Calculated properties

According to r2SCAN+U, W₃Ni₂MgO₁₂ (space group No. 13) has a net spin moment of 0.00 μ_B/atom.
According to DFT (r2SCAN), Mo₃Nb (space group No. 71) has a root-mean-square band velocity at E_F of 8.55 10⁵ m/s, an a-axis plasma frequency of 7.63 eV, a plasma frequency for light polarized along b of 7.79 eV and a c-axis plasma frequency of 6.95 eV.